Compound	Space group	System	Theory	Remark	Result
Mo diffusion along the (11-24)[1-100] symmetric tilt grain boundary in hcp Ru	-	-	r2SCAN	this method missed its lab check	segregation energy, E_seg, with respect to the most stable bulk site in Ru (negative for attraction) -0.15 eV
the reaction Ti(N(CH3)2)3Cp(g) + 2 SiHCl3(g) → TiSi(s) + SiCl4(g) + 4 C2H4(g) + 3 HCN(g) + 2 H2(g) + 2 HCl(g)	-	-	CCSD(T) with measured sublimation enthalpies and rev-vdW-DF2's formation energy of the solid	-	enthalpy change of the reaction at 298 K 7.71 eV
gas-phase insertion MoH2(EtCp)2 + SiH2 → MoH(EtCp)2(SiH3)	-	-	transition-state theory with Eckart tunneling on ωB97M-V//ωB97X-D3(BJ)	this method missed its lab check on rates; in ωB97M-V at 300 °C it's limited by collisions, so only an upper bound; overstated, as the saddle lies below the reactants; may be far slower at low pressure	base-10 logarithm of the high-pressure-limit probability of reaction per collision at 100 °C 0.0; base-10 logarithm of the high-pressure-limit probability of reaction per collision at 200 °C 0.0; base-10 logarithm of the high-pressure-limit probability of reaction per collision at 300 °C 0.0; base-10 logarithm of the high-pressure-limit probability of reaction per collision at 400 °C -0.2
gaseous InMe2(nPr)	-	name: dimethyl(propyl)indium	binary-encounter-Bethe (BEB) theory on G0W0 levels//ωB97X-D3(BJ)	not checked against measurements	σ_ion (total, electron impact, 70 eV) 20.6 Å²; σ_ion (total, electron impact, 100 eV) 19.9 Å²; σ_ion (total, electron impact, 200 eV) 15.8 Å²; σ_ion (total, electron impact, 500 eV) 9.33 Å²; σ_ion (total, electron impact, 1000 eV) 5.68 Å²
amorphous Ta2O5 with a surface OH density of 4.7 nm⁻²	-	etch step *Ta + *OH + HI(g) → *Ta-I + H2O(g) (HI turning OH into H2O), r(Ta–O) 1.86, 1.90, 1.93, 1.97, 2.16 and 2.17 Å in the initial state, 1.27 nm² cell	r2SCAN+rVV10	one patch of a glass that a learned potential made; the saddle covers only a later part of the step; the surface is metastable, as it has a lower form; so low a frequency is only rough	lower limit for the imaginary reaction-coordinate frequency of the activated complex 37 cm⁻¹
beta-Ga2O3	C2/m	interstitial As, charge +5, no free-carrier scattering, 1e20 defects/cm³, averaged over directions	HSE06 (partly with r2SCAN force constants) + T-matrix and Boltzmann transport	the same calculation in r2SCAN missed its lab check on dopants that give free carriers; the defect's scattering is probably a little low	lattice contribution to thermal conductivity at 300 K including boundary scattering with L_b = 20 nm 3.78 W m⁻¹ K⁻¹; lattice contribution to thermal conductivity at 300 K including boundary scattering with L_b = 100 nm 5.37 W m⁻¹ K⁻¹; lattice contribution to thermal conductivity at 300 K including boundary scattering with L_b = 1000 nm 7.97 W m⁻¹ K⁻¹
InF3(01-12)	-	reaction In(CF3COO)3* → In vacancy + In(CF3COO)3(g) at a top In atom (originally bonded to 6 F), 1.17 nm² cell	r2SCAN+rVV10	not checked against measurements; a state may be metastable	energy to desorb the etch product 4.20 eV
missing O atom with N added, near the boundary of amorphous SiO2 on amorphous InGaZnO4	-	at a depth of 2.2 Å in amorphous InGaZnO4 from interface 1	r2SCAN	one site in one model; a lower structure may be missing; the passivant doesn't stay bonded at the defect; includes a wider rearrangement of the stack; an unsure charge correction; not checked against measurements	dissociation energy for release of a free N atom, E_F = E_VBM of a-InGaZnO4 5.00 eV; energy released on binding a free N atom, with the Fermi level at mid-gap of amorphous InGaZnO4 2.74 eV
monoclinic HfO2	P21/c	S on O's site next to Si on Hf's site, in its lowest form at each charge	HSE06	not checked against measurements	P_min (q = 0), lowest principal value of the elastic dipole tensor P_ij (P > 0 for expansion) 4.3 eV; middle principal value of the elastic dipole tensor P_ij at q = 0 (positive = expands the crystal) 7.2 eV; largest eigenvalue of the defect force-dipole tensor at charge 0 (positive when the defect expands the lattice) 18.4 eV
N1 V1	P-6m2	diffusion of interstitial iridium	RPBE on r2SCAN geometries	not checked against measurements; a lower path may be missing	migration energy along [001] 0.93 eV; upper bound on the 3D migration barrier 1.14 eV; highest saddle-point energy along the Ir diffusion path relative to bulk Ir 13.50 eV
Al1 N1	-	chromium-on-aluminum substitution (Cr_Al), net charge -1, S = 2 spin state, roughly trigonal (C_3v)	DD-PBE0 on HSE06 geometries	-	summed spin population Σρ(Al) 0.17 electrons; summed spin population Σρ(Cr) 3.57 electrons; summed spin population Σρ(N) 0.26 electrons
unterminated amorphous InGaZnO4	-	one impact of a neutral 35 eV Ar atom, incident at 90° to the surface plane, undeflected path 0.86 Å from O and 1.02 Å from Zn, respectively 2.0 and 2.0 Å beneath the highest host atom, depth positive below that atom, target temperature 0 K	r2SCAN molecular dynamics	one trajectory, not a mean; a learned potential made the glass	increase in potential energy at t = 274.9 fs 16.23 eV
H/Si0.5Ge0.5(100)-(2×1) with 1 H on every dimer atom	-	reaction Si-H* + AlCl3 → Si-AlCl2* + HCl (ligand exchange on a hydrogen-ended surface), periodic surface cell, 1.22 nm²	transition-state theory on HSE06-D3(BJ)//r2SCAN+rVV10	not checked against measurements; one random arrangement of the alloy; the products lie above the transition state	log10 of the rate in s⁻¹ per unoccupied site for gas-phase reactant at 1 Torr crossing the barrier at 200 °C -3.0; log10 of the rate in s⁻¹ per unoccupied site for gas-phase reactant at 1 Torr crossing the barrier at 300 °C -2.1; log10 of the rate in s⁻¹ per unoccupied site for gas-phase reactant at 1 Torr crossing the barrier at 400 °C -1.4; log10 k (s⁻¹) for barrier crossing from the adsorbed state, 100 °C -5.2; log10 k (s⁻¹) for barrier crossing from the adsorbed state, 200 °C -1.3; log10 k (s⁻¹) for barrier crossing from the adsorbed state, 300 °C 1.2
hydroxylated hexagonal La2O3(0001), with 10.0 OH per nm²	-	band of the Mo-O stretch of OH bonded to two La and Mo (one mode per cell) at the reacting site after the step O-H* + MoO2Cl2 → O-MoO2Cl* + HCl, 1.2 nm² cell	r2SCAN+rVV10	such values missed their lab check in r2SCAN+rVV10; one of several forms of this termination; the product may have lower forms	harmonic frequency 502 cm⁻¹; harmonic wavenumber after deuteration (H → D) 495 cm⁻¹
sapphire (Al2O3)	-	complex of an oxygen vacancy defect and a gallium-on-aluminum substitution (Vac_O–Ga_Al), total spin moment of 0 μB in the +2 charge state and 1 μB in the +1 charge state, with a metastable structure in the +2 charge state	HSE06 + one-dimensional multiphonon theory	one charge is never the lowest (negative U); other routes probably dominate; such values missed their lab check badly, and real capture can be far faster	σ_p (direct multiphonon, 300 K, q = +1) 2.9e-24 cm²; σ_p (direct multiphonon, 450 K, q = +1) 3e-23 cm²; direct multiphonon rate coefficient for hole capture at T = 300 K into the defect with initial charge q = +1 2.3e-17 cm³/s; E_a(σ_p) near 300 K, q = +1 before capture 0.14 eV
V at the Σ19 (116)[1-10] STGB in bcc Mo	-	energetically preferred site, 0.61 nm² of boundary area per solute atom	r2SCAN	-	smallest V-Mo spacing around the V solute 2.46 Å; V solute charge from Bader analysis 0.49 e; atomic magnetic moment of the V solute, Hirshfeld partitioning 0.00 μB; Voronoi atomic volume of segregated V 13.9 Å3
cubic Y2O3	Ia-3	Ge on Y's site next to Si on Y's site, charge +2, on the Y site with 6 O at 2.25 to 2.33 Å, atom: Ge with 4 O at 1.78 to 1.82 Å, part of the defect	r2SCAN ΔSCF	such values missed their lab check	Ge 2p core-level binding energy shift relative to substitutional Ge on the Y site in charge state +1 0.07 eV; initial-state contribution to the Ge 2p core-level shift relative to substitutional Ge on the Y site in charge state +1 0.04 eV; final-state contribution to the Ge 2p core-level shift relative to Ge on the Y site in charge state +1 0.03 eV
Pt2 Si2 Y1	I4/mmm	-	PBEsol	not checked against measurements; the phonons aren't converged; the lattice has imaginary phonons at 295 K in one or more functionals	ρ₀λ product along a (constant mean free path approximation) 12.5 ×10⁻¹⁶ Ω m²; ρλ along the c axis at constant λ 8.99 ×10⁻¹⁶ Ω m²; ρλ averaged over directions at constant λ 11.0 ×10⁻¹⁶ Ω m²
β-Si3N4	-	interstitial iridium atom (Ir_i), charge +2, spin 1/2, about Ci symmetry, nucleus: Ir with 6 N at 2.26 to 2.54 Å, part of the defect and with the most spin	DD-PBE0 on HSE06 geometries	-	Voronoi spin population of the atom 0.741 electrons
V_Ge near the SiO2/Si0.75Ge0.25(001) interface with Si0.75Ge0.25 coherently strained to Si	-	d_int = 2.1 Å in Si0.75Ge0.25 (interface #1), 1NN shell: 1 Ge, 3 Si	HSE06	one site in one model; one charge is only metastable; the defect moves or rebonds away from this site; includes a wider rearrangement of the stack; its rebonding leaves an atom further out short of a bond; this method missed its lab check	thermodynamic charge-state transition energy (+1/0) from the valence band top of Si0.75Ge0.25 -0.20 eV; thermodynamic charge-state transition energy (-1/-2) from the valence band top of Si0.75Ge0.25 1.12 eV; trap level (-1/-2) below E_C of Si0.75Ge0.25 -0.21 eV
amorphous phase of In-Ga-Zn-O with 1:4:1 cation stoichiometry	-	O atom (bonded to 1 In, 1 Ga and 1 Zn; 2.64 Å from the defect) at interstitial H (charge -1; as H on metal; nearest metals Ga at 1.6 Å, Ga at 1.8 Å, Zn at 2.8 Å, Ga at 3.1 Å and In at 3.2 Å)	LAK on r2SCAN geometries	such values missed their lab check; a learned potential made the glass; usually not the lowest form at this charge; the sign means little, as η is near 1	C_Q (e²qQ/h) of ¹⁷O 4.84 MHz
tellurium-doped GaSb (F-43m) with a dopant concentration of 2.7×10²⁰ atoms/cm³ (1.56% of the antimony replaced)	-	periodically arranged neutral impurities, cell dimensions from r2SCAN+rVV10 for the undoped crystal, no spin-orbit interaction	LAK on r2SCAN geometries	not checked against measurements	rms electron–defect scattering matrix element of the dopant multiplied by supercell volume Ω, for q = 0.89 Å⁻¹ at 0.18 eV from the conduction band edge 99 eV Å³
C	Fd-3m	substitutional sodium atom (Na_C), q = -1, S = 1, near-C2v point group	HSE06	such values missed their lab check; not corrected for spin contamination	D_SS -3133 MHz; magnitude of the transverse zero-field splitting from dipolar spin-spin coupling alone 836 MHz
(100)-oriented orthorhombic Hf0.5Zr0.5O2 on amorphous SiO2	-	O atom (bonded to 1 Si at 1.66 Å, 1 Al at 1.84 Å and 1 Zr at 2.24 Å; bonded to the added Al; 0.1 Å into the orthorhombic Hf0.5Zr0.5O2 from the interface) at an O vacancy with 2 Al in place of Zr and Hf beside it (charge 0; 1.2 Å into the orthorhombic Hf0.5Zr0.5O2 from the interface) in a stack	HSE06 ΔSCF	atoms' shifts narrowly missed their lab check; one small model of the interface; the alloy is an ordered stand-in	E_B(O 1s, with defect) − E_B(O 1s, same atom without defect) 0.50 eV